crystal & symmetry & functional & result \\
\hline
N$_3$Sc$_2$Ti & #139 & DFT (r2SCAN) & average interband dielectric loss factor ε″ over the 800–2500 nm band 0.78 \\
Cs$_2$O$_6$PuRb$_2$ & #12 & DFT (r2SCAN) & hole mass 12° off the ab-plane normal 2.9 mₑ; effective mass of holes in the b direction 3.9 mₑ; m* of holes at 12° from the a-axis 7.2 mₑ \\
shandite-type Pb$_2$Rh$_3$Se$_2$ & - & DFT (r2SCAN) & unscreened free-carrier plasma energy ħω_p 2.61 eV; minimum Drude plasma frequency over polarization directions 2.39 eV; lowest plasmon energy ħω_pl 14.71 eV; solar energy absorption of an opaque layer 48 %; visible light transmittance of a 10 nm film 30 %; hyperbolic spectral bandwidth Δ(ħω) 0.00 eV \\
Sr2La6Cu3TiO16 & Cmmm & DFT (r2SCAN) & mass per unit volume 6.57 g cm⁻³ \\
LiPaS3 & C2/m & r2SCAN+rVV10 & average Bader charge of Li 0.91 e; average Bader charge of Pa 2.35 e; average Bader charge of S -1.09 e \\
Sr5Ga2 & C2/c & DFT (r2SCAN) & E$_f$ -0.3 eV/atom \\
RuPtAl2 & Fm-3m & DFT (r2SCAN) & absorption cross section per unit volume of a small sphere in water from 400 to 700 nm 18 μm²/μm³; absorption cross section per unit volume of a small sphere in water from 700 to 1350 nm 6.7 μm²/μm³ \\
GdPt2Sn & P63/mmc & DFT (r2SCAN) & ε$_2$^inter(3 eV) 10; ε$_2$^inter(5 eV) 9.5 \\
Ac$_2$Br$_2$Ge & #166 & r2SCAN+rVV10 & occupied Ge 4p band centre relative to the VBM -0.57 eV; occupation n_4p per Br atom 5.3; occupied Br 4p band centre relative to the VBM -4.01 eV \\
BaFe$_2$O$_7$Si$_2$ & #14 & r2SCAN+U & electron DOS effective mass 0.31 mₑ; N$_c$ at room temperature 4.4e+18 cm⁻³; energy difference from the first conduction band to the next with the same spin 0.32 eV; energy distance to the bottom of the conduction band of opposite spin 0.12 eV; effective mass of a hole (m*$_h$) 6.0 mₑ; density of states effective mass of holes 7.8 mₑ \\
NbWFe4 & F-43m & DFT (r2SCAN) & average Bader charge of Nb 1.04 e; average Bader charge of W -0.07 e; average Bader charge of Fe -0.24 e \\
Ag$_3$Cu$_2$La$_2$ & #12 & DFT (r2SCAN) & average volume per atom 21 Å^3/atom \\